First-principles data

formula; symmetry; method; cell parameter a [angstrom]; unit-cell edge length c [angstrom]; crystallographic density Dx [g/cm3]; mean distance to the closest neighbouring atom [angstrom]; average distance d_avg from Zr to the 8 nearest atoms [angstrom]
tetragonal Zr3Rh2Cu; P4/mmm, no. 123; r2SCAN; 3.309; 9.601; 8.577; 2.832; 2.835